formula, functional, TS P···F distance (bond cleavage) [Å], magnitude of the TS imaginary frequency with the slab atoms held fixed [cm⁻¹], net charge on the adsorbate at the saddle point (Bader partitioning) [e], E_ZPE(TS) − E_ZPE(IS) [eV]
PF2O(ads) → PFO(ads) + F(ads) on the Rh(100) surface, rev-vdW-DF2, 2.19, 189, -0.65, -0.04